Calculated properties

Task: estimate the r²SCAN+D3(BJ) result for InGaI$_{6}$ (C2) (remark: without LO-TO splitting).
Answer: ω$_{max}$(Γ) 176 cm-1

Q: What does MS2 give for CaRhAl$_{4}$Si$_{2}$ (P4/mmm)?
A: The formation energy per atom is -0.48 eV per atom.